Simulation summary

thermal atomic layer deposition of iridium on Ir(100) from iridium acetylacetonate (Ir(acac)3) and Si2H6, doses: 10 Pa for 2 s then 100 Pa for 10 s, with 5 s purges, acac: acetylacetonate by a mean-field microkinetic model on optB88-vdW//rev-vdW-DF2 (worse than guessing on published processes) (remark: this model missed its lab check; the model has no sink for the precursor's carbon, so any that stays limits growth; saturation is unsure, as dense layers rebuild the surface; no growth of Ir, with solid Ir3Si5 favoured; that may be false, as this functional puts deposition too far uphill) → net Ir GPC at 200 °C 0.00 atoms/nm²